Relaxed structures from a DFT study of interstitial P in InP (F-43m)

They can include metastable forms and reference structures, such as a clean host or a free molecule. Learned potentials proposed many of the starting structures, and made any amorphous part.

A periodic cell (In108P109, charge +2, net moment 1 μB), relaxed in HSE06:
217
Lattice="0 0 17.7201 0 17.7203 0 -17.7203 0 0" pbc="T T T"
In -14.751 2.951 0.005
In -8.907 2.972 0.005
In -2.926 3.212 0.028
In -11.82 5.914 0.002
In -5.925 5.953 0.005
In -14.755 8.865 0.002
In -8.868 8.866 0.002
In -2.948 8.87 0.005
In -17.699 11.796 0.012
In -11.818 11.802 0.002
In -5.905 11.798 0.005
In -14.749 14.746 0.012
In -2.905 14.684 0.048
In -17.637 17.672 0.048
In -11.823 17.715 0.005
In -6.165 17.692 0.028
P -4.372 1.418 1.426
P -16.219 1.48 1.495
P -10.349 1.475 1.48
P -13.289 4.433 1.478
P -7.399 4.445 1.451
P -1.41 4.497 1.543
P -16.225 7.396 1.488
P -10.339 7.385 1.474
P -4.428 7.395 1.48
P -13.284 10.331 1.483
P -7.386 10.336 1.478
P -1.47 10.334 1.483
P -16.231 13.277 1.485
P -10.35 13.271 1.488
P -4.433 13.265 1.495
P -13.287 16.237 1.483
P -7.45 16.177 1.543
P -1.455 16.222 1.498
In -8.906 0.003 2.982
In -17.69 2.937 2.984
In -11.821 2.957 2.96
In -5.973 3.02 2.985
In -14.758 5.908 2.961
In -8.873 5.919 2.961
In -2.956 5.953 2.982
In -17.711 8.864 2.963
In -11.811 8.857 2.961
In -5.91 8.868 2.96
In -14.756 11.802 2.965
In -8.861 11.805 2.961
In -2.941 11.796 2.974
In -17.693 14.739 2.981
In -5.891 14.736 2.984
In -11.818 14.757 2.963
In -14.749 17.708 2.974
In -2.905 17.672 3.036
P -13.286 1.477 4.439
P -7.377 1.462 4.422
P -16.232 4.433 4.442
P -10.336 4.428 4.428
P -4.415 4.424 4.422
P -13.284 7.38 4.436
P -7.382 7.382 4.428
P -1.465 7.396 4.449
P -16.235 10.332 4.439
P -10.333 10.33 4.436
P -4.43 10.332 4.439
P -13.285 13.282 4.439
P -7.386 13.278 4.442
P -1.469 13.277 4.443
P -16.231 16.235 4.443
P -10.35 16.232 4.449
P -1.459 1.48 4.455
P -4.433 16.225 4.455
In -14.757 2.954 5.917
In -8.862 2.958 5.906
In -2.949 2.951 5.922
In -17.712 5.908 5.915
In -11.81 5.906 5.913
In -5.911 5.909 5.906
In -14.759 8.855 5.914
In -8.859 8.856 5.913
In -2.951 8.865 5.918
In -17.709 11.802 5.918
In -11.808 11.806 5.914
In -5.908 11.803 5.917
In -2.941 14.746 5.924
In -14.756 14.756 5.918
In -8.861 14.759 5.915
In -17.699 17.708 5.924
In -11.818 17.718 5.918
In -5.905 17.716 5.922
P -16.235 1.477 7.388
P -10.335 1.478 7.38
P -4.429 1.476 7.386
P -13.284 4.429 7.39
P -7.383 4.43 7.378
P -1.475 4.433 7.384
P -16.238 7.38 7.39
P -10.334 7.38 7.387
P -4.432 7.382 7.38
P -13.285 10.332 7.389
P -7.383 10.33 7.39
P -1.471 10.331 7.389
P -16.235 13.281 7.388
P -10.333 13.284 7.39
P -4.43 13.281 7.388
P -13.284 16.237 7.389
P -7.386 16.242 7.384
P -1.47 16.237 7.386
In -17.713 2.957 8.852
In -11.809 2.955 8.865
In -5.91 2.957 8.852
In -14.76 5.906 8.864
In -8.86 5.907 8.861
In -2.952 5.914 8.854
In -17.712 8.857 8.863
In -11.81 8.857 8.863
In -5.909 8.855 8.865
In -14.759 11.806 8.865
In -8.859 11.807 8.864
In -2.952 11.802 8.855
In -17.711 14.758 8.856
In -11.811 14.759 8.863
In -5.91 14.76 8.852
In -14.755 17.718 8.855
In -8.868 17.718 8.854
In -2.948 17.715 8.85
P -13.293 1.478 10.338
P -7.395 1.485 10.322
P -1.473 1.475 10.325
P -16.245 4.428 10.337
P -10.333 4.43 10.34
P -4.438 4.441 10.322
P -13.287 7.38 10.34
P -7.384 7.38 10.34
P -1.479 7.385 10.335
P -16.238 10.33 10.34
P -10.334 10.333 10.34
P -4.432 10.34 10.338
P -13.284 13.284 10.34
P -7.382 13.292 10.337
P -1.465 13.271 10.324
P -16.225 16.232 10.324
P -10.339 16.246 10.335
P -4.429 16.24 10.325
In -17.692 0.003 11.767
In -14.767 2.958 11.811
In -8.86 2.957 11.813
In -2.949 2.972 11.766
In -17.712 5.919 11.801
In -11.812 5.907 11.813
In -5.91 5.906 11.813
In -14.76 8.856 11.814
In -8.86 8.859 11.813
In -2.952 8.866 11.806
In -17.712 11.805 11.812
In -11.81 11.807 11.814
In -5.911 11.814 11.811
In -2.956 14.738 11.767
In -14.758 14.759 11.812
In -8.872 14.759 11.801
In -11.82 17.718 11.806
In -5.925 17.715 11.767
P -4.456 1.502 13.237
P -1.411 16.177 13.223
P -16.251 1.462 13.296
P -10.351 1.485 13.279
P -13.296 4.43 13.29
P -7.376 4.422 13.298
P -1.502 4.445 13.275
P -16.245 7.382 13.292
P -10.333 7.38 13.29
P -4.438 7.398 13.279
P -13.284 10.33 13.291
P -7.383 10.343 13.29
P -1.475 10.336 13.287
P -16.232 13.278 13.287
P -10.336 13.292 13.292
P -4.415 13.298 13.296
P -13.289 16.242 13.287
P -7.399 16.269 13.275
In -2.925 17.692 14.508
In -17.689 3.02 14.7
In -2.949 5.953 14.748
In -5.973 14.735 14.7
In -8.907 17.715 14.748
In -5.901 2.947 14.772
In -11.822 2.957 14.763
In -14.767 5.909 14.762
In -8.86 5.907 14.763
In -17.713 8.868 14.763
In -11.809 8.855 14.765
In -5.91 8.868 14.763
In -14.757 11.803 14.766
In -8.862 11.814 14.762
In -2.949 11.798 14.769
In -17.69 14.736 14.782
In -11.821 14.76 14.763
In -14.751 17.716 14.769
P -13.288 1.476 16.244
P -7.437 1.502 16.218
P -10.351 4.441 16.235
P -4.456 4.483 16.218
P -13.293 7.382 16.242
P -7.395 7.398 16.235
P -1.473 7.395 16.245
P -16.235 10.332 16.243
P -10.335 10.34 16.242
P -4.429 10.334 16.244
P -13.286 13.281 16.243
P -1.459 13.265 16.24
P -16.219 16.225 16.24
P -10.349 16.24 16.245
P -1.527 1.419 16.301
P -16.251 4.424 16.258
P -7.377 13.298 16.258
P -4.372 16.294 16.301
P -3.297 0.344 17.376
In -17.692 5.953 17.717
In -8.906 14.738 17.717

A periodic cell (In108P109, net moment 1 μB), relaxed in HSE06:
217
Lattice="0 0 17.7201 0 17.7203 0 -17.7203 0 0" pbc="T T T"
In -5.903 0.008 0.012
In -5.906 5.926 -0.002
In -2.951 8.872 -0.002
In -0.002 11.837 0.009
In -8.853 14.775 0
P -0.51 15.842 0.513
P -10.328 1.488 1.475
P -4.433 1.525 1.462
P -16.156 1.6 1.483
P -7.383 4.449 1.473
P -13.247 4.475 1.482
P -1.466 4.47 1.474
P -16.232 7.402 1.476
P -10.331 7.388 1.482
P -4.429 7.397 1.478
P -13.265 10.334 1.472
P -7.426 10.301 1.493
P -1.472 10.344 1.479
P -4.545 13.171 1.511
P -16.213 13.28 1.493
P -10.333 13.302 1.476
P -13.282 16.259 1.465
P -7.377 16.25 1.483
P -2.015 15.791 2.02
In -14.769 0.004 2.927
In -17.709 3.007 2.948
In -8.854 0.011 2.956
In -11.807 2.958 2.954
In -5.913 2.982 2.955
In -14.753 5.928 2.951
In -8.86 5.912 2.957
In -2.952 5.93 2.959
In -17.712 8.873 2.958
In -11.8 8.866 2.956
In -5.914 8.855 2.963
In -14.74 11.797 2.95
In -8.867 11.821 2.959
In -2.964 11.785 2.972
In -11.814 14.779 2.95
In -5.915 14.771 2.972
In -3.054 0.117 3.063
In -17.685 14.59 3.125
P -13.295 1.478 4.423
P -7.376 1.489 4.432
P -1.453 1.525 4.441
P -10.333 4.434 4.431
P -4.425 4.446 4.432
P -16.229 4.457 4.437
P -13.276 7.394 4.432
P -7.387 7.382 4.44
P -1.47 7.397 4.436
P -16.228 10.335 4.44
P -10.336 10.345 4.437
P -13.285 13.297 4.429
P -7.392 13.291 4.443
P -16.253 16.255 4.422
P -10.333 16.253 4.428
P -4.443 10.32 4.451
P -4.483 16.255 4.49
P -1.503 13.173 4.551
In -11.81 0.011 5.902
In -5.941 0.009 5.948
In -0.004 0.008 5.911
In -14.759 2.962 5.904
In -8.854 2.963 5.905
In -2.948 2.982 5.92
In -17.711 5.926 5.914
In -11.803 5.915 5.905
In -5.906 5.912 5.914
In -14.752 8.864 5.91
In -8.858 8.869 5.911
In -2.955 8.855 5.923
In -11.811 11.824 5.91
In -5.909 11.818 5.917
In -14.763 14.775 5.903
In -8.866 14.773 5.912
In -2.964 14.771 5.922
In -17.703 11.742 5.984
P -16.238 1.486 7.38
P -10.329 1.485 7.378
P -4.424 1.488 7.384
P -13.281 4.44 7.376
P -7.379 4.434 7.387
P -1.466 4.448 7.39
P -16.232 7.398 7.388
P -10.331 7.391 7.385
P -4.432 7.382 7.395
P -13.283 10.346 7.385
P -7.384 10.342 7.391
P -1.485 10.301 7.433
P -16.235 13.295 7.389
P -10.336 13.296 7.388
P -4.435 13.291 7.399
P -7.397 16.241 7.405
P -13.286 16.252 7.379
P -1.475 16.25 7.384
In -11.799 2.969 8.848
In -14.758 0.011 8.857
In -8.851 0.015 8.86
In -2.948 0.011 8.862
In -17.711 2.965 8.86
In -5.897 2.963 8.862
In -14.75 5.923 8.851
In -8.851 5.917 8.858
In -2.949 5.912 8.867
In -17.704 8.853 8.887
In -11.804 8.873 8.859
In -5.903 8.869 8.865
In -14.753 11.824 8.863
In -8.857 11.824 8.864
In -2.951 11.821 8.874
In -17.713 14.775 8.861
In -11.811 14.775 8.858
In -5.904 14.773 8.873
P -13.271 1.492 10.32
P -7.369 1.484 10.337
P -1.467 1.487 10.336
P -10.325 4.441 10.333
P -4.423 4.434 10.34
P -16.231 4.453 10.321
P -13.28 7.398 10.334
P -7.377 7.391 10.339
P -1.475 7.387 10.338
P -10.331 10.347 10.339
P -4.43 10.345 10.344
P -16.233 10.353 10.341
P -13.283 13.299 10.337
P -7.38 13.296 10.344
P -1.469 13.302 10.341
P -10.309 16.244 10.316
P -16.234 16.255 10.334
P -4.42 16.253 10.341
In -17.701 0.019 11.812
In -11.759 0.022 11.766
In -5.894 0.01 11.819
In -14.742 2.985 11.783
In -8.84 2.969 11.806
In -2.947 2.957 11.815
In -17.702 5.933 11.798
In -11.797 5.925 11.805
In -5.897 5.915 11.81
In -14.752 8.88 11.811
In -8.852 8.872 11.811
In -2.948 8.865 11.807
In -17.707 11.832 11.819
In -11.806 11.826 11.813
In -5.902 11.824 11.819
In -14.762 14.775 11.813
In -8.851 14.776 11.818
In -2.943 14.778 11.822
P -13.205 16.243 13.212
P -16.212 1.516 13.256
P -10.312 1.492 13.278
P -4.414 1.478 13.304
P -13.27 4.449 13.278
P -7.368 4.44 13.289
P -1.475 4.474 13.255
P -16.23 7.404 13.283
P -10.326 7.398 13.288
P -4.425 7.393 13.284
P -7.377 10.346 13.29
P -1.464 10.333 13.273
P -13.284 10.356 13.291
P -16.245 13.314 13.304
P -10.33 13.3 13.29
P -4.421 13.297 13.293
P -7.371 16.252 13.294
P -1.457 16.259 13.29
In -14.625 0.056 14.633
In -17.686 3.031 14.7
In -11.776 2.985 14.749
In -14.742 5.935 14.75
In -2.942 11.795 14.748
In -8.849 0.011 14.765
In -2.917 0.004 14.778
In -5.896 2.962 14.767
In -8.844 5.922 14.758
In -2.944 5.927 14.761
In -17.707 8.878 14.765
In -11.803 8.88 14.76
In -5.902 8.863 14.759
In -14.761 11.835 14.768
In -8.855 11.824 14.761
In -17.696 14.824 14.802
In -11.805 14.775 14.769
In -5.896 14.775 14.771
P -16.074 16.338 16.081
P -13.248 1.516 16.219
P -7.372 1.486 16.246
P -1.471 1.597 16.167
P -16.219 4.466 16.227
P -10.313 4.453 16.239
P -4.429 4.456 16.237
P -13.276 7.404 16.238
P -7.38 7.397 16.24
P -1.469 7.402 16.239
P -4.433 10.335 16.235
P -16.24 10.359 16.247
P -10.333 10.353 16.24
P -7.381 13.294 16.242
P -1.486 13.28 16.221
P -10.327 16.255 16.242
P -13.295 13.314 16.252
P -4.414 16.254 16.261
In -17.461 0.317 17.475
In -11.804 0.02 17.709
In -14.692 3.032 17.693
In -8.852 2.965 17.718
In -2.94 3.005 17.717
In -17.702 5.934 17.709
In -11.79 5.933 17.709
In -14.758 8.878 17.714
In -8.879 8.852 17.712
In -5.977 11.741 17.711
In -11.811 11.832 17.714
In -3.12 14.588 17.693
In -14.794 14.823 17.702

A periodic cell (In108P109, net moment 1 μB), relaxed in HSE06:
217
Lattice="0 0 17.7201 0 17.7203 0 -17.7203 0 0" pbc="T T T"
In -2.954 2.99 0.002
In -5.909 5.913 -0.002
In -5.922 11.781 0
In -8.849 14.764 -0.001
In -5.892 17.71 0.025
P -0.929 15.778 0.924
P -16.121 13.159 1.44
P -16.229 1.511 1.489
P -10.335 1.473 1.475
P -4.502 1.582 1.471
P -13.28 4.434 1.476
P -7.415 4.459 1.468
P -1.476 4.455 1.476
P -16.234 7.383 1.472
P -10.332 7.373 1.468
P -4.431 7.388 1.474
P -13.237 10.287 1.457
P -7.397 10.319 1.478
P -1.471 10.33 1.47
P -10.329 13.288 1.473
P -4.448 13.266 1.456
P -13.286 16.236 1.467
P -7.38 16.245 1.485
P -2.433 15.828 2.432
In -2.941 11.823 2.941
In -11.809 14.761 2.949
In -14.76 17.714 2.938
In -8.859 0.005 2.961
In -11.811 2.95 2.951
In -5.969 3.016 2.976
In -0.002 2.992 2.953
In -14.757 5.912 2.951
In -8.872 5.919 2.961
In -2.961 5.919 2.961
In -11.784 8.839 2.958
In -17.712 8.858 2.951
In -5.905 8.863 2.956
In -14.687 11.728 2.959
In -8.851 11.818 2.956
In -17.547 14.577 2.977
In -5.868 14.809 2.967
In -3.195 0.302 3.202
P -13.291 1.471 4.424
P -16.233 4.443 4.434
P -10.35 4.438 4.431
P -4.444 4.452 4.443
P -13.283 7.383 4.43
P -7.387 7.39 4.432
P -1.474 7.388 4.431
P -16.231 10.321 4.435
P -10.33 10.339 4.429
P -4.423 10.344 4.423
P -13.282 13.28 4.428
P -7.367 13.3 4.417
P -1.457 13.265 4.45
P -16.249 16.241 4.409
P -10.336 16.241 4.428
P -7.414 1.501 4.45
P -1.468 1.586 4.506
P -4.589 16.323 4.589
In -14.767 2.948 5.903
In -8.887 2.971 5.92
In -11.819 5.908 5.912
In -5.921 5.921 5.92
In 0.001 5.913 5.909
In -14.761 8.849 5.911
In -8.859 8.865 5.91
In -2.956 8.863 5.905
In -11.807 11.809 5.909
In -5.902 11.821 5.901
In 0 11.782 5.922
In -14.768 14.761 5.899
In -8.857 14.76 5.9
In -2.968 14.809 5.869
In -11.814 17.717 5.905
In -0.024 17.71 5.894
In -6.037 0.041 6.037
In -2.977 3.018 5.97
P -16.248 1.464 7.367
P -10.351 1.478 7.392
P -4.451 1.501 7.414
P -13.294 4.426 7.382
P -7.393 4.435 7.392
P -1.468 4.46 7.416
P -16.238 7.379 7.386
P -10.337 7.384 7.382
P -4.433 7.39 7.387
P -13.286 10.332 7.379
P -7.379 10.342 7.379
P -1.479 10.319 7.397
P -16.242 13.283 7.378
P -10.333 13.285 7.379
P -4.418 13.3 7.367
P -13.292 16.238 7.376
P -1.485 16.245 7.38
P -7.458 16.228 7.458
In 0 14.764 8.849
In -8.904 0.008 8.904
In -2.961 0.005 8.859
In -17.716 2.943 8.855
In -11.822 2.955 8.864
In -5.921 2.971 8.887
In -14.766 5.901 8.859
In -8.866 5.911 8.865
In -2.961 5.919 8.872
In -17.715 8.851 8.863
In -11.811 8.858 8.858
In -5.911 8.865 8.859
In -14.761 11.81 8.851
In -8.857 11.812 8.856
In -2.957 11.817 8.851
In -11.812 14.761 8.851
In -5.901 14.761 8.857
In -14.768 17.716 8.852
P -13.293 1.47 10.334
P -1.475 1.473 10.335
P -16.239 4.42 10.33
P -10.338 4.426 10.338
P -4.432 4.438 10.349
P -13.285 7.377 10.331
P -7.383 7.384 10.336
P -1.468 7.373 10.332
P -16.233 10.331 10.326
P -10.332 10.333 10.331
P -4.43 10.338 10.33
P -13.283 13.282 10.326
P -7.38 13.285 10.333
P -1.474 13.288 10.329
P -16.242 16.239 10.329
P -4.429 16.241 10.336
P -7.392 1.478 10.35
P -10.355 16.229 10.354
In -11.811 0.001 11.811
In -14.766 2.949 11.808
In -8.864 2.955 11.822
In -2.952 2.951 11.81
In -17.714 5.898 11.803
In -11.812 5.903 11.811
In -5.913 5.908 11.819
In -2.958 8.838 11.783
In -14.76 8.855 11.805
In -8.859 8.858 11.811
In -17.712 11.807 11.795
In -11.806 11.809 11.806
In -5.91 11.809 11.807
In -14.759 14.759 11.797
In -8.852 14.761 11.811
In -2.95 14.761 11.809
In -17.715 17.717 11.808
In -5.905 17.717 11.813
P -1.457 10.286 13.236
P -16.239 1.474 13.286
P -10.334 1.47 13.293
P -4.424 1.471 13.29
P -13.284 4.419 13.283
P -7.382 4.426 13.294
P -1.477 4.435 13.279
P -16.231 7.368 13.275
P -10.332 7.377 13.285
P -4.431 7.383 13.282
P -13.279 10.328 13.279
P -7.38 10.331 13.285
P -16.228 13.277 13.271
P -10.327 13.282 13.282
P -4.428 13.28 13.282
P -13.266 16.227 13.265
P -7.377 16.238 13.291
P -1.468 16.236 13.285
In -17.715 2.968 14.749
In -17.708 8.841 14.748
In -2.959 11.727 14.685
In -17.699 14.756 14.748
In -14.722 17.715 14.722
In -11.809 2.948 14.765
In -5.903 2.947 14.767
In -14.756 5.898 14.756
In -8.86 5.901 14.765
In -2.952 5.911 14.756
In -5.912 8.849 14.76
In -11.805 8.855 14.759
In -14.754 11.803 14.753
In -8.852 11.81 14.76
In -11.798 14.759 14.758
In -5.9 14.761 14.767
In -8.852 17.716 14.769
In -2.939 17.714 14.759
P -1.439 13.157 16.118
P -13.286 1.474 16.239
P -7.366 1.463 16.248
P -1.489 1.511 16.228
P -16.238 4.432 16.237
P -10.33 4.419 16.239
P -4.434 4.441 16.234
P -13.275 7.367 16.23
P -7.387 7.379 16.238
P -1.473 7.383 16.234
P -16.22 10.306 16.22
P -10.327 10.331 16.233
P -4.435 10.321 16.229
P -13.272 13.277 16.228
P -7.378 13.282 16.241
P -16.181 16.241 16.179
P -10.329 16.239 16.242
P -4.41 16.24 16.248
In -2.977 14.574 17.542
In -17.607 0.104 17.607
In -8.855 2.943 17.716
In -14.75 2.968 17.714
In -17.711 5.916 17.71
In -11.803 5.898 17.714
In -14.748 8.84 17.708
In -8.863 8.851 17.714
In -2.952 8.858 17.711
In -17.699 11.771 17.698
In -11.796 11.807 17.711
In -14.749 14.757 17.698
In -11.809 17.717 17.714
